With PET-OMat-S (machine-learned potential), we obtain for orthorhombic Nb4Mn3Fe in Pmmm, #47 (under biaxial strain of -0.8% in the (010) plane) an atomic volume of 14.4 Å3/atom. With r2SCAN, we obtain for MoFe3B4 in Pm a density of states within about 0.2 eV of the Fermi energy of 0.432 states/eV per atom, a spin polarisation of the electronic states near the Fermi level of -29.62 % and a maximum site-projected spin moment of 2.485 μ_B. Calculations on monoclinic La2Fe2Al2C in C2/m, #12 with PBEsol yield a density of states within about 0.2 eV of the Fermi energy of 0.734 states/eV per atom. Calculations on CsSnBr3 in P4/mbm with revTPSS yield an optical transition energy (median) of 3.865 eV. With SG4, we obtain for orthorhombic YBO2Se in Cmc21, #36 a static dielectric constant ε0 of 10.0. With LDA, we obtain for CsVI6 in F-43m an atomic volume of 37.4 Å3/atom. With PBEsol, we obtain for rhombohedral K5AuAs2 in R-3m, #166 an electron band mass of 0.22 m0. Calculations on Cu2CdGeTe4 in I-4 with r2SCAN yield a mass density of 5.938 g cm⁻³, a nearest-neighbor distance averaged over all atoms of 2.608 Å, a cell length a of 6.125 Å, a c-axis length of 12.26 Å and a ⟨d⟩ from the Cd site to its 4 NNs of 2.809 Å. In the lab, Cu2CdGeTe4 (stannite, I-42m) shows a density of 6.12 g/cm³ (300 K, X-ray). With PET-OMat-S (machine-learned potential), we obtain for trigonal Sn7Ge4C in P3m1, #156 an elastic stiffness constant C11 of 26.81 GPa, an elastic stiffness constant C12 of 69.71 GPa, an elastic stiffness constant C13 of 26.27 GPa, an elastic stiffness constant C33 of 89.42 GPa and an elastic stiffness constant C44 of 15.71 GPa. Calculations on tetragonal Sc5HfMn4 in P4/mmm, #123 with HSE06 yield a net spin moment of 1.53 Bohr magnetons per atom. Calculations on orthorhombic Ag2Sn in Cmcm, #63 with PBEsol yield a theoretical energy band gap of 0.00 eV. With GFN1-xTB (tight binding), we obtain for trigonal ordered Si0.5Sn0.5 in P-3m1, #164 an atomic volume of 27.4 Å3/atom. Calculations on monoclinic AgGaOS in P21/c, #14 with r2SCAN yield an E_form of -1.03 eV atom⁻¹. With r2SCAN, we obtain for monoclinic CrVO4 in C2/m, #12 a mass density of 4.110 g cm⁻³, a nearest-neighbor distance averaged over all atoms of 1.792 Å, a cell length a of 11.84 Å, a b of 3.728 Å, a c-axis length of 6.409 Å and a β (conventional cell) of 107.6 °. With r2SCAN, we obtain for tetragonal NaLaSi2O6 in P4/mmm, #123 a mass density of 5.468 g cm⁻³, a nearest-neighbor distance averaged over all atoms of 1.934 Å, a cell length a of 3.572 Å, a c-axis length of 7.473 Å and a ⟨d⟩ from the Si site to its 6 NNs of 1.820 Å. With r2SCAN+rVV10, we obtain for cubic SnCl2 in Fm-3m, #225 an energy relative to the Pnma phase of 70.73 meV/atom.